At the DFT-PBE level, Sn3SiGe4 (Amm2) shows an E_f of 0.22 eV/atom.

According to DFT-PBEsol, tetragonal Fe2CoAl (#123) has an E_f of -0.13 eV/atom.